Calculated properties

| Crystal | Symmetry | Method | Result |
|---|---|---|---|
| RbAgPuBr$_6$ | P$\bar{3}$1c | r²SCAN+U | Pu local moment 4.06 Bohr magnetons; Br local moment -0.04 Bohr magnetons |
| TaNb$_2$Se$_2$S$_4$ | P3m1 | r²SCAN+rVV10 | Ta local moment 0.36 Bohr magnetons |
| Sc2VPt9 | P4/mmm | r2SCAN | V local moment 1.39 Bohr magnetons |
| Sc$_2$ZrZn$_5$ | I4/mmm | r2SCAN | Sc local moment 0.16 Bohr magnetons |
| Ni$_6$PdPt$_2$ | P4$_2$/mnm | r2SCAN | Pd local moment 0.25 Bohr magnetons; Pt local moment 0.36 Bohr magnetons |
| TlCuIO$_6$ | P312 | r2SCAN | Cu local moment 0.74 Bohr magnetons |
| Sr$_2$GaTcO$_6$ | Fm$\bar{3}$m | r2SCAN | Tc local moment 1.14 Bohr magnetons; O local moment 0.04 Bohr magnetons |
| CeBS$_3$ | Pna2$_1$ | r2SCAN | Ce local moment 0.99 Bohr magnetons |